First-principles data

formula	space group	functional	result
ZrPdCuAl	P-3m1	r2SCAN	L* value 74; a* 1; b* -3; metric chroma C*ab 3
CoIn₂Pt₉	P4/mmm	r2SCAN	compression modulus 226 GPa